Computed values

| Crystal | Case | Method | Remark | Calculated minority-spin in-gap impurity band centroid above the valence band edge [eV] | Calculated bottom of the in-gap minority-spin impurity band, measured from the valence band maximum [eV] | Calculated upper limit of the minority-spin band of impurity gap states above the valence-band maximum (VBM) [eV] | Occupied fraction of the minority-spin impurity band in the gap [%] | Weight of the minority-spin in-gap impurity states on the O site [%] | Contribution of the atoms neighboring O to the minority-spin in-gap impurity band [%] |
|---|---|---|---|---|---|---|---|---|---|
| AlSb (F-43m) with O on 3.12% of the Sb sites (5.4×10²⁰ cm⁻³) | periodic array of neutral dopants, at the undoped r2SCAN+rVV10 lattice, site symmetry 3m, no spin-orbit coupling | TASK on r²SCAN geometries | not checked against measurements | 1.68 | 1.30 | 1.84 | 0.0 | 8 | 24 |